{"formula": "rhombohedral CoPtO2 (platinum cobalt oxide)", "sg": "R-3m", "xc": "DFT (r2SCAN)", "remark": "not checked against measurements", "a-axis Drude plasma energy squared [eV²]": 35.0, "c-axis Drude plasma energy squared [eV²]": 0.0152}
{"formula": "orthorhombic Lu2Ni2In", "sg": "Cmmm", "case": "cell chosen so that a < b", "xc": "DFT (r2SCAN)", "remark": "not checked against measurements", "a-axis Drude plasma energy squared [eV²]": 30.7, "squared Drude plasma frequency (ħω_p)² along b [eV²]": 8.66, "c-axis Drude plasma energy squared [eV²]": 28.7}